First-principles data

Au-Cu-In-Sn compound Au2CuInSn4 [P2/m, no. 10]
functional: DFT (PBEsol)
energy of formation: -0.10 eV/atom

Na4PNF2 [P3m1, no. 156]
functional: DFT (PBE)
energy of formation: -1.27 eV/atom

Ca-Mn-Bi compound CaMnBi2 [P4/nmm, no. 129]
functional: MACE-MPA-0 (machine-learned potential)
energy of formation: -0.27 eV/atom

PbHgSSe [P3m1, no. 156]
functional: r2SCAN meta-GGA
remark: doubtful: it includes the strain energy of another functional's geometry
energy of formation: -0.30 eV/atom

nickel hydride (Ni2H) [R-3m, no. 166], FM spin arrangement
functional: r2SCAN meta-GGA
remark: doubtful: it includes the strain energy of another functional's geometry
energy of formation: 0.05 eV/atom
expt.: NiH0.5 (alloy): formation enthalpy -2.2 kJ/mol (298 K, calorimetry)

nickel gallium telluride (NiGa2Te4) [P-42m, no. 111]
functional: DFT-LDA
remark: doubtful: it includes the strain energy of another functional's geometry
energy of formation: -0.14 eV/atom

chromium tungsten molybdenum nitride (Cr3WMo2N6) [Cm, no. 8]
functional: SevenNet-l3i5 (machine-learned potential)
energy of formation: -0.45 eV/atom

potassium iron cobalt selenide (K2FeCoSe4) [C2, no. 5]
functional: MACE-MPA-0 (machine-learned potential)
energy of formation: -0.63 eV/atom

TaNbMoSi6 [P2221], P2221 order with 0% unlike pairs
functional: DFT (PBE)
energy of formation: -0.50 eV/atom

SbBN2 [Amm2]
functional: rev-vdW-DF2
energy of formation: -0.30 eV/atom

Sr2SCl2 [Ibam, no. 72]
functional: DFT-LDA
remark: doubtful: it includes the strain energy of another functional's geometry
energy of formation: -2.34 eV/atom

Na2CrSiO5 [Pmmn, no. 59]
functional: PBE+U
energy of formation: -2.44 eV/atom